Simulation summary

compound; space group; case; method; remark; result
YOs3B2; P6/mmm; neutral Y vacancy, 36-atom cell, from the pure elements; DFT-r2SCAN; -; formation energy 4.57 eV
Ni3Mn; P63/mmc; (0001) surface, 6.1 Å thin film; DFT-r2SCAN; -; specific surface energy 2.08 J m-2
Ni2CoSr; R-3m; (11-20) surface, 4.0 Å thin film; DFT-r2SCAN; -; workfunction 3.60 eV
Ni6CoHf2; -; thin (001)-oriented layer, ≈12-Å-thick layer with the outermost Ni substituted by Ru, indices in the ordered crystal's lattice basis; DFT-PBEsol; -; DOS near EF (about ±0.2 eV) 1.085 states/eV per atom
Hf3C2; R-3m; -; DFT-HSE06; doubtful: it includes the strain energy of another functional's geometry; formation energy -0.89 eV atom⁻¹
GeSi4C2; Cm; neutral Si vacancy (site 4 of 8), 42-atom cell; DFT-r2SCAN; -; largest host-atom relaxation distance 0.488 Å
Mg2GeO4; Fd-3m; Cd substituting for Mg, 1 in 16; PET-OMat-S (machine-learned potential); -; energy of substitution 4.17 eV
Co2Mn; Cmcm; (010) surface, 6.3 Å thin film; MEAM (force field); -; specific surface energy 1.73 J m-2